Simulation summary

## monoclinic hafnium oxide, Ti–In defect pair (Ti_{Hf}–In_{Hf}), charge 0, spin 1/2, about C1 symmetry, nucleus: Ti with 7 O at 1.89 to 2.27 Å, part of the defect, 2.05 Å from the atom with the most spin
PBEsol on HSE06 geometries results
remark: not checked against measurements; a lower, rearranged state exists
⁴⁷Ti quadrupolar coupling constant: 12.3 MHz

## rutile titanium dioxide [P4_2/mnm, tetragonal], Mn substitutional on Ti, charge 0, spin 3/2, about D2h symmetry, nucleus: Ti with 6 O at 1.93 to 1.99 Å, 2.93 Å from the atom with the most spin, mean of 2 alike
PBEsol on HSE06 geometries results
remark: not checked against measurements
⁴⁷Ti quadrupolar coupling constant: -18.2 MHz

## 4H-SiC [P63mc], Ti on Si's site next to interstitial O, 4H polytype, charge -1, spin 1/2, on the quasi-cubic site of Si, about Cs symmetry, nucleus: Ti with 1 O at 1.95 Å and 4 C at 2.03 to 2.08 Å, part of the defect and with the most spin
HSE06 results
remark: not checked against measurements; this charge is never the stable one; sensitive to the k-mesh
⁴⁷Ti quadrupolar coupling constant: 39.7 MHz
EFG asymmetry parameter η: 0.24

## β-gallium oxide [C2/m, monoclinic], H–Ti defect pair (H_{i}–Ti_{Ga}), charge +1, spin 1/2, on the Ga site with 6 O at a mean 2.00 Å, about C1 symmetry, nucleus: Ti with 6 O at 1.95 to 2.21 Å, part of the defect and with the most spin
HSE06 results
remark: not checked against measurements
⁴⁷Ti quadrupolar coupling constant: -32.6 MHz
EFG asymmetry parameter η: 0.52